DFT results

Within r2SCAN meta-GGA, the TaNb (110) surface [Cmmm] is found to have a surface formation energy of 2.72 J/m2. the CaBe2Te3 (110) surface [Imm2] was studied in r2SCAN meta-GGA, where its surface formation energy equals 0.29 J/m2.